r2SCAN gives V5Ni (space group P-1) a lattice constant a of 3.014 Å, a lattice constant b of 4.861 Å, a lattice constant c of 5.787 Å, a density of 6.814 g/cm³, a mean distance to the nearest neighbour of 2.534 Å and a mean distance from Ni to its 14 nearest neighbours of 2.720 Å. r2SCAN+D3(BJ)-ATM gives beta-lithium aluminide ((110) biaxial strain, ε = +0.75%) a volume of 15.8 Å³ per atom. vdW-DF3-opt2 gives RbCsY2Se4 (space group P-6m2) (remark: doubtful: it includes the strain energy of another functional's geometry) an energy of formation of -1.81 eV per atom. PBEsol predicts that zinc cyanamide (space group R-3m) ((11-20) biaxial strain, ε = -0.8%) has an energy relative to the unstrained cell of 1.487 meV/atom and a mean in-plane stress, positive in tension of -2.381 GPa. r2SCAN gives strontium carbide-I ((110) biaxial strain, ε = +1.2%) an energy relative to the unstrained cell of 2.376 meV/atom and a mean in-plane stress, positive in tension of 1.677 GPa. r2SCAN predicts that Cu2GeS2Se (space group Imm2) ((001) biaxial strain, ε = +0.5%) (remark: without LO-TO splitting) has a top optical phonon of 382 cm⁻¹. LDA gives TiIrGa5 (space group P4/mmm) a density of states within about 0.2 eV of the Fermi level of 0.468 states/eV per atom. MS-PBEl gives CaCu4In (space group F-43m) a calculated band gap of 0.00 eV.